DFT results

formula; space group; system; functional; result
alpha-calcium; -; -3% uniaxial strain along [001], other dimensions held; DFT (PBE); "density of states N(E) averaged over approximately EF ± 0.2 eV 1.287 states/eV per atom; total energy per atom referenced to zero strain 2.776 meV per atom; σ_uniaxial (tensile > 0) -0.645 GPa"
monoclinic NaLiGe₂Ta₂O₁₀; C2; -; DFT-LDA; volume 12 Å³/atom